Calculated properties

Task: estimate the PBEsol result for a neutral vacant N site (VN) in hexagonal ZrN (zirconium nitride) (P6_3/mmc) (36-atom cell, Zr-rich growth conditions).
Answer: formation enthalpy -0.2 eV

Task: estimate the PET-OMat-S (machine-learned potential) result for monoclinic In5AlGa2Te8 (indium aluminum gallium telluride) (C2).
Answer: θD from the mean sound velocity 152.1 K

Task: estimate the PBEsol result for the (100) surface plane of tetragonal AgCuO (silver copper oxide) (P4_322) (film thickness 13.2 Å).
Answer: ionization energy 5.4 eV

Task: estimate the PBE result for the orthorhombic intermetallic MgW(100) surface (Cmmm) (film thickness 8.4 Å).
Answer: mean distance to the closest neighbouring atom 2.697 Å, separation of the film's two opposite outermost atomic planes 7.166 Å and shortest nearest-neighbor distance 2.579 Å

Q: What does PBEsol+D3(BJ) give for B replacing Si (BSi) (site 4 of 4) in orthorhombic Sn9Si7 (tin silicide) (Cmm2) (x_B = 7.14%)?
A: The DOS within ~0.4 eV of EF is 0.120 states/eV per atom.

Task: estimate the PBEsol result for a neutral H interstitial defect (H(i)) in orthorhombic Al2SiO5 (Cmcm) (48-atom supercell).
Answer: displacement d_max of the most displaced host atom 0.328 Å

Q: What does MACE-MPA-0 (machine-learned potential) give for tetragonal Ga2Sc2P3N (I4/mmm) (remark: doubtful: the cell and its end members may not have kept one structure)?
A: The energy of mixing ΔE_mix (reference states: GaScN2 and GaScP2, both in space group P4/mmm) is 54.18 meV per atom.

Q: What does PBE give for rhombohedral K2RbAu3Sb2 (potassium rubidium gold antimonide) (R3m) (remark: doubtful: it includes the strain energy of another functional's geometry)?
A: The energy of mixing ΔE_mix (reference states: Rb3Au3Sb2 and K3Au3Sb2, both in space group R-3m) is 10.37 meV per atom.